First-principles data

Ba4P2S(010) (Cc)
functional: r²SCAN
remark: on (010), next to Ba and P
r²SCAN barrier height ΔE‡ for dissociating adsorbed H2: 0.23 eV
E_a(H2(g) dissociative adsorption, r2SCAN): 0.13 eV
r2SCAN dissociative adsorption energy of H2 (adjacent fragments): -0.25 eV
r2SCAN TS energy for H2 dissociation relative to the gas-phase molecule and clean surface: 0.13 eV

hexagonal WSi2 (P6222), (0001) surface
functional: RPBE
remark: on (0001), nearest to Si
dissociative chemisorption energy of N2 with fragments on neighbouring sites at the RPBE level: -1.02 eV